[scalar-relativistic r2SCAN] isolated Zn⁰–Sn⁰ atom pair, lowest-energy state found, μ > 0 for Sn(δ+) polarity: dipole moment at R = 0.3 Å = -1.19 D, dipole moment at R = 0.35 Å = 1.02 D, dipole moment at R = 0.4 Å = -1.76 D, dipole moment at R = 0.45 Å = -1.49 D, dipole moment at R = 0.5 Å = -1.00 D, dipole moment at R = 0.6 Å = -1.79 D
[ωB97M-V without VV10//ωB97X-D3(BJ)] gaseous SiEt, name: ethylsilicon: permanent electric dipole moment = 1.13 D
[PBE0-D3(BJ)] gaseous Li(hfac), hfac: hexafluoroacetylacetonato: total dipole moment = 4.07 D, highest occupied molecular orbital eigenvalue, ε_HOMO = -7.50 eV, theoretical HOMO–LUMO gap = 5.20 eV, E_ZPVE = 179.9 kJ/mol, standard molar entropy S°_m(298 K) = 455 J/(mol K), wavenumber of the strongest IR-active mode in the harmonic approximation = 1191 cm^-1
[ωB97M-V without VV10//ωB97X-D3(BJ)] gaseous GeCl, name: chlorogermylidyne radical: permanent electric dipole moment = 1.80 D
[ωB97X-D3(BJ)] gaseous MoH2(OSi(NH2)3)Cp: magnitude of the dipole moment = 0.77 D
[rev-vdW-DF2] gaseous AlC6H16NO, the monomer of Al2(C2H6NO)2(Et)4 (C2H6NO has SMILES NCC[O-]), from the crystal with space group P21/c, 2 formula units per primitive cell: dipole moment magnitude = 4.69 D, lowest harmonic vibrational frequency = 39 cm^-1
[ωB97M-V without VV10//ωB97X-D3(BJ)] gaseous GaMeEt, name: ethyl(methyl)gallium: permanent electric dipole moment = 0.52 D
[ωB97M-V without VV10//ωB97X-D3(BJ)] gaseous VS, name: vanadium monosulfide: permanent electric dipole moment = 6.42 D
[ωB97X-D3(BJ)] gaseous NiCpI: magnitude of the dipole moment = 4.01 D
[PBE0-D3(BJ)] gaseous HfCl4(SMe2): total dipole moment = 5.47 D, highest occupied molecular orbital eigenvalue, ε_HOMO = -8.01 eV, theoretical HOMO–LUMO gap = 6.20 eV, E_ZPVE = 216.7 kJ/mol, standard molar entropy S°_m(298 K) = 499 J/(mol K), wavenumber of the strongest IR-active mode in the harmonic approximation = 369 cm^-1
[rev-vdW-DF2] gaseous Ti(C5Me5)2(NH2), from the crystal with space group P21/c, 4 formula units per primitive cell: dipole moment magnitude = 0.35 D, mean Ti–N bond distance = 1.955 Å, mean Ti–C bond distance = 2.390 Å
[ωB97X-D3(BJ)] gaseous In(CH3)3: magnitude of the dipole moment = 0.01 D
[ωB97X-D3(BJ)] gaseous CoH(CH2CHCH2)(SiHCl2)(CO)2 (remark: a species has a lower, rearranged form): magnitude of the dipole moment = 4.96 D
[PBE0-D3(BJ)] gaseous Cd(NH2)2: total dipole moment = 1.48 D, highest occupied molecular orbital eigenvalue, ε_HOMO = -6.75 eV, theoretical HOMO–LUMO gap = 5.84 eV, E_ZPVE = 129.8 kJ/mol, standard molar entropy S°_m(298 K) = 310 J/(mol K), wavenumber of the strongest IR-active mode in the harmonic approximation = 538 cm^-1
[PBE0-D3(BJ)] gaseous TiH(OEt)3: total dipole moment = 3.08 D, highest occupied molecular orbital eigenvalue, ε_HOMO = -7.66 eV, theoretical HOMO–LUMO gap = 7.00 eV, E_ZPVE = 571.1 kJ/mol, standard molar entropy S°_m(298 K) = 521 J/(mol K), wavenumber of the strongest IR-active mode in the harmonic approximation = 1187 cm^-1
[rev-vdW-DF2] gaseous Hf(C9H27Si4)(NMe2)3 (C9H27Si4 has SMILES C[Si](C)(C)[Si-]([Si](C)(C)C)[Si](C)(C)C), from the crystal with space group R3c, 2 formula units per primitive cell: dipole moment magnitude = 3.39 D, lowest harmonic vibrational frequency = 22 cm^-1, mean Hf–N bond distance = 2.017 Å, mean Hf–Si bond distance = 2.742 Å
[PBE0-D3(BJ)] gaseous HfCl3(NHiPr): total dipole moment = 3.20 D, highest occupied molecular orbital eigenvalue, ε_HOMO = -7.65 eV, theoretical HOMO–LUMO gap = 6.17 eV, E_ZPVE = 297.7 kJ/mol, standard molar entropy S°_m(298 K) = 473 J/(mol K), wavenumber of the strongest IR-active mode in the harmonic approximation = 383 cm^-1
[ωB97M-V without VV10//ωB97X-D3(BJ)] gaseous MoF5(OH), name: pentafluoro(hydroxo)molybdenum: permanent electric dipole moment = 3.13 D
[scalar-relativistic r2SCAN] an isolated pair of neutral Mg and Cu atoms, lowest electronic state found, positive if the Cu end is positive: dipole moment at R = 1.6 Å = -0.37 D, dipole moment at R = 1.8 Å = -0.47 D, dipole moment at R = 2 Å = -0.65 D, dipole moment at R = 2.2 Å = -0.88 D
[PBE0-D3(BJ)] gaseous AlCl2(Me-amd), Me-amd: N,N'-dimethylacetamidinato: total dipole moment = 6.61 D, highest occupied molecular orbital eigenvalue, ε_HOMO = -6.85 eV, theoretical HOMO–LUMO gap = 6.25 eV, E_ZPVE = 355.9 kJ/mol, standard molar entropy S°_m(298 K) = 465 J/(mol K), wavenumber of the strongest IR-active mode in the harmonic approximation = 1594 cm^-1
[PBE0-D3(BJ)] gaseous SbH2(NHMe): total dipole moment = 0.83 D, highest occupied molecular orbital eigenvalue, ε_HOMO = -6.76 eV, theoretical HOMO–LUMO gap = 5.99 eV, E_ZPVE = 177.2 kJ/mol, standard molar entropy S°_m(298 K) = 317 J/(mol K), wavenumber of the strongest IR-active mode in the harmonic approximation = 1880 cm^-1
[PBE0-D3(BJ)] gaseous SiMe3(acac), acac: acetylacetonato: total dipole moment = 4.29 D, highest occupied molecular orbital eigenvalue, ε_HOMO = -6.84 eV, theoretical HOMO–LUMO gap = 5.85 eV, E_ZPVE = 587.0 kJ/mol, standard molar entropy S°_m(298 K) = 519 J/(mol K), wavenumber of the strongest IR-active mode in the harmonic approximation = 1650 cm^-1
[PBE0-D3(BJ)] gaseous [AlH2(OEt)]2: total dipole moment = 0.07 D, highest occupied molecular orbital eigenvalue, ε_HOMO = -7.54 eV, theoretical HOMO–LUMO gap = 7.13 eV, E_ZPVE = 450.8 kJ/mol, standard molar entropy S°_m(298 K) = 459 J/(mol K), wavenumber of the strongest IR-active mode in the harmonic approximation = 1900 cm^-1
[ωB97M-V without VV10//ωB97X-D3(BJ)] gaseous Co(acac)2, name: bis(acetylacetonato)cobalt: permanent electric dipole moment = 0.02 D
[scalar-relativistic r2SCAN] isolated Cd⁰–Au⁰ atom pair, lowest-energy state found, μ > 0 for Au(δ+) polarity: dipole moment at R = 1.5 Å = -0.26 D, dipole moment at R = 1.6 Å = -0.39 D, dipole moment at R = 1.8 Å = -0.60 D, dipole moment at R = 2 Å = -0.83 D, dipole moment at R = 2.2 Å = -1.12 D, dipole moment at R = 2.4 Å = -1.45 D
[PBE0-D3(BJ)] gaseous La(SiMe3)Cl2: total dipole moment = 3.32 D, highest occupied molecular orbital eigenvalue, ε_HOMO = -5.83 eV, theoretical HOMO–LUMO gap = 3.91 eV, E_ZPVE = 292.8 kJ/mol, standard molar entropy S°_m(298 K) = 488 J/(mol K), wavenumber of the strongest IR-active mode in the harmonic approximation = 318 cm^-1
[PBE0-D3(BJ)] gaseous Cu(iPr-amd), iPr-amd: N,N'-diisopropylacetamidinato: total dipole moment = 0.06 D, highest occupied molecular orbital eigenvalue, ε_HOMO = -5.20 eV, theoretical HOMO–LUMO gap = 3.66 eV, E_ZPVE = 638.2 kJ/mol, standard molar entropy S°_m(298 K) = 501 J/(mol K), wavenumber of the strongest IR-active mode in the harmonic approximation = 1556 cm^-1
[scalar-relativistic r2SCAN] an isolated pair of neutral Li and Ba atoms, lowest electronic state found, positive if the Ba end is positive: dipole moment at R = 1.4 Å = 4.05 D, dipole moment at R = 1.5 Å = 4.06 D, dipole moment at R = 1.6 Å = 3.98 D, dipole moment at R = 1.8 Å = 3.67 D, dipole moment at R = 2 Å = 3.38 D, dipole moment at R = 2.2 Å = 3.31 D
[rev-vdW-DF2] gaseous Cu3(C5H4F3N2)3 (C5H4F3N2 has SMILES Cc1cc(C(F)(F)F)n[n-]1), from the crystal with space group Cc, 2 formula units per primitive cell: dipole moment magnitude = 6.43 D, mean Cu–N bond distance = 1.844 Å
[ωB97M-V without VV10//ωB97X-D3(BJ)] gaseous AlH2(OSiH3), name: dihydrido(siloxo)aluminium: permanent electric dipole moment = 0.45 D
[ωB97X-D3(BJ)] gaseous MoCl5: magnitude of the dipole moment = 1.23 D
[scalar-relativistic r2SCAN] isolated Na⁰–Sb⁰ atom pair, lowest-energy state found, μ > 0 for Sb(δ+) polarity: dipole moment at R = 1.1 Å = -3.97 D, dipole moment at R = 1.2 Å = -4.27 D, dipole moment at R = 1.3 Å = -4.49 D, dipole moment at R = 1.4 Å = -4.64 D, dipole moment at R = 1.5 Å = -4.75 D, dipole moment at R = 1.6 Å = -3.59 D